With r2SCAN+rVV10, we obtain for PdS2(001) deposited on WSe2(0001) a separation work of 0.364 J m-2, a shortest distance across the interface of 3.37 Å and an interface dipole Δ of 0.0322 eV.

Calculations on BaTe2 (I4/mcm) with DFT (r2SCAN) yield a shear modulus μ of 17 GPa and a tensile modulus of 43 GPa.

With r2SCAN+rVV10 with HSE06 band edges, we obtain for SiSe2(110) on AgCuS(010) an E_v(film) - E_v(substrate) of -1.01 eV and an E_c(film) - E_c(substrate) of 0.514 eV.

With r2SCAN+rVV10, we obtain for AgAlSe2(110) deposited on SnSe(010) (Cmcm), lattice match 2 a separation work of 0.322 J m-2, a shortest distance across the interface of 2.44 Å and an interface dipole Δ of 0.906 eV.

With r2SCAN+rVV10, we obtain for CaMg2As2(10-11) deposited on Zn2SnO4(001) [spinel (100)] a separation work of 1.48 J m-2, a shortest distance across the interface of 2.00 Å and an interface dipole Δ of -0.237 eV.

With r2SCAN+rVV10 with HSE06 band edges, we obtain for F-43m LiAlSi(110) on F-43m CdSe(110) an E_v(film) - E_v(substrate) of 1.48 eV and an E_c(film) - E_c(substrate) of 0.549 eV.

With r2SCAN with HSE06 band edges, we obtain for NiTc on amorphous Al2O3 (remark: a learned potential made the glass; doubtful) a hole Schottky barrier of 4.03 eV.

Calculations on trigonal La2O3(0001) on InSe(0001) (P-6m2) with r2SCAN+rVV10 with HSE06 band edges yield an E_v(film) - E_v(substrate) of -0.344 eV and an E_c(film) - E_c(substrate) of 3.83 eV.